Computed values

[HSE06 hybrid DFT] magnesium heptaboride (MgB7) [Imma, no. 74], (0 1 0)-oriented surface, terminated by 2 Mg over B, from the bulk band edges: ionisation energy = 4.58 eV